{"formula": "In-Ga-Zn oxide (amorphous, 1:1:4 metal atomic ratio)", "case": "O atom (bonded to 1 Ga and 3 Zn; 2.92 Å from the defect) at an O vacancy holding one H (charge -1; as H on metal; the missing O was bonded to 1 Ga and 2 Zn; nearest metals Zn at 1.6 Å, Zn at 1.7 Å, Zn at 2.1 Å, Zn at 2.2 Å and Zn at 3.3 Å)", "xc": "LAK on r2SCAN geometries", "remark": "such values missed their lab check; a learned potential made the glass; it may ionize in a larger cell; metals trap two of the electrons, and in HSE06 such forms are almost never as stable as charge +1; includes a lasting rearrangement of the glass", "¹⁷O quadrupole coupling constant (C_Q) [MHz]": -2.45}
{"formula": "4H-SiC (space group P6₃mc) in which Bi replaces 2.08% of the C atoms (1.0×10²¹ cm⁻³)", "case": "charge-neutral periodic doping, hexagonal site bonded to 4 silicon atoms, cell fixed to the undoped r2SCAN lattice, dopant site symmetry 3m, no spin-orbit interaction", "xc": "r²SCAN", "remark": "not checked against measurements; another form is close in energy, and other methods may prefer it", "host-core-aligned shift of the conduction band minimum (CBM) with doping [eV]": -0.100, "unfolded spectral weight of the conduction band minimum [%]": 95, "Bi contribution to the conduction band minimum [%]": 2.7}
{"formula": "gaseous TiEt", "case": "name: ethyltitanium", "xc": "ωB97M-V without VV10//ωB97X-D3(BJ)", "electric dipole moment [D]": 1.82}
{"formula": "LuSi", "sg": "Cmcm", "case": "off-center substitutional N at the Si site", "xc": "RPBE", "remark": "not checked against measurements", "formation energy above that of the most favorable N site, at the Lu-rich extreme where the formation energy of a native defect falls to zero [eV]": 0.00, "formation energy above that of the most favorable N site, at the Si-rich extreme where the formation energy of a native defect falls to zero [eV]": 2.36, "formation energy relative to the most stable N site, at the midpoint of the chemical potential range [eV]": 0.82}